DFT results

Calculations on an O atom (neighbours Ga at 1.86 Å (which has 4 O), Zn at 1.92 Å (4 O), In at 2.22 Å (4 O); 2.57 Å from the defect) at an O vacancy holding one H (charge 0; as H on metal; the missing O was bonded to 2 In and 2 Zn; nearest metals Zn at 1.7 Å, Zn at 1.7 Å, In at 2.7 Å, Ga at 3.0 Å and In at 3.2 Å) in amorphous InGaZnO$_{4}$ generated with a cooling rate of 270 K/ps with LAK on r2SCAN geometries (remark: a learned potential made the glass; the structure isn't a minimum in HSE06; it may ionize in a larger cell; this form is never the stable one in HSE06) yield a net s spin on the atom (in its PAW sphere) of 0.007 electrons and a net p spin on the atom (in its PAW sphere) of 0.069 electrons.

Calculations on a Ga atom (neighbours O at 1.82, 1.83 and 1.84 Å; nearest metal Ga at 2.80 Å; 1.68 Å from the defect) at an O vacancy holding one H (charge 0; as H on metal; the missing O was bonded to 2 Ga and 1 Zn; nearest metals Ga at 1.7 Å, Ga at 1.8 Å, Zn at 2.4 Å, Ga at 2.9 Å and Ga at 3.1 Å) in amorphous gallium-zinc oxide (5:1 Ga:Zn) with LAK on r2SCAN geometries (remark: a learned potential made the glass; this form is never the stable one in HSE06) yield a net s spin on the atom (in its PAW sphere) of 0.027 electrons, a net p spin on the atom (in its PAW sphere) of 0.067 electrons and a net d spin on the atom (in its PAW sphere) of 0.020 electrons.

With r²SCAN, we obtain for an O atom (neighbours Ga at 1.90 Å (which has 3 O), Ga at 1.93 Å (4 O), Zn at 2.11 Å (4 O), Ga at 2.21 Å (5 O); 2.8 Å from the defect) at an O vacancy (charge +1; the missing O was bonded to 1 Ga and 3 Zn; nearest metals Zn at 1.4 Å, Ga at 1.6 Å, Ga at 3.2 Å, Zn at 3.2 Å and Ga at 3.6 Å) in amorphous In-Ga-Zn oxide (In:Ga:Zn = 1:3:2) (remark: a learned potential made the glass; this form is never the stable one in HSE06) a net s spin on the atom (in its PAW sphere) of 0.004 electrons and a net p spin on the atom (in its PAW sphere) of 0.048 electrons.

Calculations on an H atom (neighbours Ga at 1.68 Å (which has 3 O), In at 2.13 Å (5 O); nearest O at 2.74 and 2.75 Å) at an O vacancy holding one H (charge 0; as H on metal; the missing O was bonded to 2 In, 1 Ga and 1 Zn; nearest metals Ga at 2.0 Å, In at 2.1 Å, In at 2.2 Å, Zn at 2.4 Å and In at 3.4 Å) in amorphous mixed oxide of indium, gallium and zinc in the atomic proportions 5:1:3 with HSE06 on r2SCAN geometries (remark: a learned potential made the glass; this form is never the stable one in HSE06) yield a net s spin on the atom (in its PAW sphere) of 0.020 electrons.

With HSE06 on r2SCAN geometries, we obtain for an H atom (neighbours Ga at 1.70 Å (which has 3 O), Zn at 1.70 Å (3 O); nearest O at 2.61 and 2.76 Å) at an O vacancy holding one H (charge 0; as H on metal; the missing O was bonded to 2 Ga and 2 Zn; nearest metals Zn at 1.9 Å, Ga at 2.1 Å, Ga at 2.1 Å, Zn at 2.3 Å and Zn at 3.2 Å) in amorphous gallium-zinc oxide (1:1 Ga:Zn) (remark: a learned potential made the glass; this form is never the stable one in HSE06) a net s spin on the atom (in its PAW sphere) of 0.006 electrons.

Calculations on a Ga atom (neighbours O at 1.86, 1.90 and 1.92 Å; H at 1.58 Å; nearest metal Ga at 3.02 Å; 1.58 Å from the defect) at an O vacancy holding one H (charge 0; as H on metal; the missing O was bonded to 3 Ga; nearest metals Ga at 1.9 Å, Ga at 2.0 Å, Ga at 2.4 Å, Ga at 3.4 Å and Ga at 3.6 Å) in amorphous form of Ga$_{2}$O$_{3}$ with LAK on r2SCAN geometries (remark: a learned potential made the glass; it may ionize in a larger cell; this form is never the stable one in HSE06) yield a net s spin on the atom (in its PAW sphere) of 0.063 electrons, a net p spin on the atom (in its PAW sphere) of 0.036 electrons and a net d spin on the atom (in its PAW sphere) of -0.002 electrons.

With r²SCAN, we obtain for an In atom (neighbours O at 2.19, 2.20, 2.21, 2.21, 2.23 and 2.29 Å; nearest metal Zn at 3.25 Å; 3.28 Å from the defect) at interstitial H (charge 0; as H on metal; nearest metals Zn at 1.8 Å, Zn at 1.9 Å, In at 2.0 Å, Zn at 2.4 Å and Ga at 3.2 Å) in amorphous In-Ga-Zn oxide (In:Ga:Zn = 2:1:1) (remark: a learned potential made the glass; this form is never the stable one in HSE06) a net s spin on the atom (in its PAW sphere) of -0.001 electrons, a net p spin on the atom (in its PAW sphere) of -0.001 electrons and a net d spin on the atom (in its PAW sphere) of 0.001 electrons.

Calculations on an O atom (neighbours Ga at 1.89 Å (which has 5 O), Ga at 1.96 Å (4 O), Ga at 2.02 Å (4 O), In at 2.58 Å (5 O); H at 2.29 Å; 1.7 Å from the defect) at an O vacancy holding one H (charge 0; as H on metal; the missing O was bonded to 3 Ga; nearest metals Ga at 1.7 Å, Ga at 1.8 Å, Ga at 2.2 Å, Ga at 3.4 Å and Ga at 3.5 Å) in amorphous In-Ga oxide (In:Ga = 1:5) with LAK on r2SCAN geometries (remark: a learned potential made the glass; it may ionize in a larger cell; this form is never the stable one in HSE06) yield a net s spin on the atom (in its PAW sphere) of 0.014 electrons and a net p spin on the atom (in its PAW sphere) of 0.086 electrons.

Calculations on an In atom (neighbours O at 2.14, 2.14, 2.18, 2.23, 2.34 and 2.35 Å; nearest metal In at 3.13 Å; 4.42 Å from the defect) at an O vacancy (charge +1; the missing O was bonded to 3 In; nearest metals In at 2.0 Å, In at 2.0 Å, In at 2.2 Å, Ga at 3.5 Å and Zn at 3.7 Å) in amorphous mixed oxide of indium, gallium and zinc in the atomic proportions 3:1:2 with HSE06 on r2SCAN geometries (remark: a learned potential made the glass; this form is never the stable one in HSE06) yield a net s spin on the atom (in its PAW sphere) of 0.005 electrons, a net p spin on the atom (in its PAW sphere) of 0.003 electrons and a net d spin on the atom (in its PAW sphere) of 0.001 electrons.

Calculations on a Zn atom (neighbours O at 1.90, 1.99 and 2.05 Å; nearest metal Zn at 2.66 Å; 2.17 Å from the defect) with the most spin in its sphere at an O vacancy (charge +1; the missing O was bonded to 1 In and 3 Zn; nearest metals Zn at 2.0 Å, Zn at 2.2 Å, In at 2.4 Å, Zn at 2.8 Å and Zn at 3.4 Å) in amorphous indium-zinc oxide (1:3 In:Zn) with LAK on r2SCAN geometries (remark: a learned potential made the glass; it may ionize in a larger cell; this form is never the stable one in HSE06) yield a net s spin on the atom (in its PAW sphere) of 0.073 electrons, a net p spin on the atom (in its PAW sphere) of 0.059 electrons and a net d spin on the atom (in its PAW sphere) of -0.008 electrons.

With HSE06 on r2SCAN geometries, we obtain for an O atom (neighbours In at 2.06 Å (which has 4 O), In at 2.15 Å (4 O), In at 2.24 Å (6 O); 3.65 Å from the defect) at an O vacancy holding one H (charge 0; as H on metal; the missing O was bonded to 1 In, 2 Ga and 1 Zn; nearest metals In at 1.8 Å, Ga at 2.0 Å, Zn at 2.2 Å, Ga at 2.5 Å and Ga at 3.5 Å) in amorphous mixed oxide of indium, gallium and zinc in the atomic proportions 3:2:1 (remark: a learned potential made the glass; it may ionize in a larger cell; this form is never the stable one in HSE06) a net s spin on the atom (in its PAW sphere) of 0.006 electrons and a net p spin on the atom (in its PAW sphere) of 0.053 electrons.

Calculations on an In atom (neighbours O at 2.06, 2.22, 2.26, 2.33, 2.52 and 2.55 Å; nearest metal Zn at 2.77 Å; 2.78 Å from the defect) with the most spin in its sphere at an O vacancy (charge +1; the missing O was bonded to 2 In and 2 Zn; nearest metals Zn at 1.7 Å, In at 2.3 Å, In at 2.8 Å, Zn at 3.1 Å and Ga at 3.1 Å) in amorphous mixed oxide of indium, gallium and zinc in the atomic proportions 1:1:2 with LAK on r2SCAN geometries (remark: a learned potential made the glass; it may ionize in a larger cell; this form is never the stable one in HSE06) yield a net s spin on the atom (in its PAW sphere) of 0.086 electrons, a net p spin on the atom (in its PAW sphere) of 0.047 electrons and a net d spin on the atom (in its PAW sphere) of 0.002 electrons.